Simulation summary

Calculations on the FeB-type TiSi(100) surface (No. 62) (t$_{film}$ = 6.5 Å) with WC (remark: doubtful: it includes the strain energy of another functional's geometry) yield a surface energy γ of 2.65 J/m².

Calculations on the (11-20) surface of CuZn (R-3m) (3.9 Å film) with DFT-PBEsol yield a surface energy γ of 1.54 J/m².

Calculations on the CdBeSeTe(11-20) surface (No. 156) (t$_{film}$ = 6.2 Å) with PET-OMAD-S (machine-learned potential) yield a surface energy γ of 0.33 J/m².

Calculations on the Sn$_2$GeSTe$_2$(11-20) surface (No. 156) (t$_{film}$ = 4.2 Å) with DFT-PBE (remark: doubtful: it includes the strain energy of another functional's geometry) yield a surface energy γ of 0.12 J/m².

With DFT-PBE, we obtain for the (0001) surface of Lu (P63/mmc) (8.0 Å film) (remark: doubtful: it includes the strain energy of another functional's geometry) a surface energy γ of 1.27 J/m².

With DFT-PBEsol, we obtain for the (11-20) surface of Ga2Al3As5 (Cm) (6.0 Å film) a surface energy γ of 0.81 J/m².

Calculations on the ScTaO$_4$(010) surface (No. 15) (t$_{film}$ = 5.4 Å) with DFT-PBE yield a surface energy γ of 0.96 J/m².

With PET-OMat-S (machine-learned potential), we obtain for the ordered In$_{0.5}$Ga$_{0.5}$N(11-20) surface (No. 156) (t$_{film}$ = 8.4 Å) a surface energy γ of 1.22 J/m².

Calculations on the 4H hexagonal Ag(0001) surface (t$_{film}$ = 7.1 Å) with CHGNet 0.3.0 (machine-learned potential) yield a surface energy γ of 0.48 J/m². As measured, Ag (Fm-3m) has a mean surface energy of 1.13 J/m² (solid-vapor).

With DFT-PBEsol, we obtain for the Hf$_4$CN(100) surface (No. 65) (t$_{film}$ = 15.0 Å) a surface energy γ of 2.60 J/m².

With SevenNet-l3i5 (machine-learned potential), we obtain for the (010) surface of Mg2Cd3SeTe4 (Cm) (4.6 Å film) a surface energy γ of 0.20 J/m².

With MACE-MPA-0 (machine-learned potential), we obtain for the LaFeSi(100) surface (No. 129) (t$_{film}$ = 6.1 Å) a surface energy γ of 1.09 J/m².

With DFT-PBE, we obtain for the (100) surface of NbTa (Cmmm) (6.5 Å film) (remark: doubtful: it includes the strain energy of another functional's geometry) a surface energy γ of 2.62 J/m².

Calculations on the HfCoNiSi$_2$(100) surface (No. 119) (t$_{film}$ = 7.4 Å) with DFT (LDA) (remark: doubtful: it includes the strain energy of another functional's geometry) yield a surface energy γ of 2.85 J/m².

With PET-MAD-S 1.6 (machine-learned potential), we obtain for the GeSc$_2$SeTe$_3$(100) surface (No. 44) (t$_{film}$ = 8.6 Å) a surface energy γ of 0.21 J/m².

Calculations on the Ba$_3$Al$_2$Si$_2$(010) surface (No. 71) (t$_{film}$ = 10.0 Å) with MACE-MPA-0 (machine-learned potential) yield a surface energy γ of 0.58 J/m².

With PET-OMAD-S (machine-learned potential), we obtain for the IrPtSi$_2$(010) surface (No. 11) (t$_{film}$ = 5.3 Å) a surface energy γ of 2.02 J/m².

With PBEsol+D3, we obtain for the (110) surface of Cu4OSe (P-43m) (6.6 Å film) (remark: doubtful: it includes the strain energy of another functional's geometry) a surface energy γ of 0.75 J/m².

Calculations on the (010) surface of Mg4ZnO5 (Immm) (8.4 Å film) with MACE-MPA-0 (machine-learned potential) yield a surface energy γ of 0.73 J/m².

Calculations on the trigonal Mg$_3$Bi$_2$(11-20) surface (t$_{film}$ = 4.7 Å) with revPBE+D3(BJ) yield a surface energy γ of 0.71 J/m².

Calculations on the (11-20) surface of AgGaSbCl (R3m) (8.7 Å film) with DFT-PBE yield a surface energy γ of 0.20 J/m².

Calculations on the zincblende CdO(110) surface (t$_{film}$ = 7.1 Å) with DFT (LDA) yield a surface energy γ of 0.97 J/m². As measured, CdO (Fm-3m) has a mean surface energy of 0.5 J/m² (rough surface enthalpy from heat of dissolution of powder, heat of solution calorimetry).

Calculations on the B2 ScAg(110) surface (t$_{film}$ = 7.2 Å) with DFT-PBEsol yield a surface energy γ of 1.30 J/m².

With PBE+U, we obtain for the (110) surface of anatase TiO2 (I41/amd) (5.3 Å film) (remark: doubtful: it includes the strain energy of another functional's geometry) a surface energy γ of 1.26 J/m². When TiO2 (anatase, I41/amd) is measured, the mean surface energy is 0.7 J/m².

Calculations on the rutile GeO$_2$(100) surface (No. 136) (t$_{film}$ = 6.7 Å) with LAK (remark: doubtful: it includes the strain energy of another functional's geometry) yield a surface energy γ of 1.23 J/m².

Calculations on the (110) surface of fluorite CdF2 (Fm-3m) (5.6 Å film) with optB86b-vdW (remark: doubtful: it includes the strain energy of another functional's geometry) yield a surface energy γ of 0.72 J/m².

Calculations on the NiMg(110) surface (No. 221) (t$_{film}$ = 6.4 Å) with r2SCAN+rVV10 (remark: doubtful: it includes the strain energy of another functional's geometry) yield a surface energy γ of 1.59 J/m².

Calculations on the Li$_4$AuCuSb$_2$(11-20) surface (No. 160) (t$_{film}$ = 4.5 Å) with DFT (LDA) (remark: doubtful: it includes the strain energy of another functional's geometry) yield a surface energy γ of 0.73 J/m².

With DFT-PBE, we obtain for the CuPt-ordered In$_{0.5}$Ga$_{0.5}$Sb(11-20) surface (No. 160) (t$_{film}$ = 9.1 Å) a surface energy γ of 0.36 J/m².

With optB88-vdW, we obtain for the (100) surface of BaSi (Cmcm) (9.9 Å film) (remark: doubtful: it includes the strain energy of another functional's geometry) a surface energy γ of 1.05 J/m².

With WC, we obtain for the (010) surface of WVO4 (Cmmm) (3.4 Å film) (remark: doubtful: it includes the strain energy of another functional's geometry) a surface energy γ of 0.97 J/m².

With DFT-r2SCAN, we obtain for the TiTaGe$_2$Si$_2$(110) surface (No. 22) (t$_{film}$ = 4.2 Å) (remark: doubtful: it includes the strain energy of another functional's geometry) a surface energy γ of 1.29 J/m².